DFT results

Formula	Space group	Functional	Remark	ΔH_mix relative to YCuO2 (R-3m) and InCuO2 (R-3m) [meV per atom]
YInCu2O4	P2/m, monoclinic	HSE	doubtful: it includes the strain energy of another functional's geometry	25.72